Computed values

Calculations on substitutional Y replacing Hf at the monoclinic HfO2 (011) twin boundary (charge -1, one solute atom per 1.13 nm²) with r2SCAN (remark: not checked against measurements; no finite-size charge correction; the two grains differ in potential) yield a lowest segregation energy, referenced to a substitutional site in bulk HfO2 (negative values favour segregation) of -0.93 eV.